DFT (PBEsol) predicts that a LaNi2Ge2(100) slab (I4/mmm) (8.3 Å thick film) (remark: doubtful) has a DOS near E_F (about ±0.2 eV) of 0.680 states/eV per atom.